{"formula": "monoclinic Ta5MoIr6", "sg": "#6", "xc": "PBEsol", "volume [Å³/atom]": 15.5}
{"formula": "monoclinic CsPbInBr4Cl2", "sg": "#5", "xc": "r2SCAN", "volume [Å³/atom]": 40.4}
{"formula": "orthorhombic Hf4Zr2GaSb2", "sg": "#38", "xc": "r2SCAN", "volume [Å³/atom]": 21.4}
{"formula": "tetragonal Sc2ZrCo3", "sg": "#123", "xc": "r2SCAN", "volume [Å³/atom]": 15.9}
{"formula": "Ta5MoSi8", "sg": "Amm2", "xc": "r2SCAN", "volume [Å³/atom]": 14.9}
{"formula": "monoclinic Fe3Pt4Ni2", "sg": "#12", "xc": "PBEsol", "volume [Å³/atom]": 13.0}
{"formula": "Pd2AuGa2", "sg": "P4/mbm", "xc": "PBEsol", "volume [Å³/atom]": 15.1}
{"formula": "Na4Y2ScInSe8", "sg": "C2/m", "xc": "HSE06", "volume [Å³/atom]": 24.6}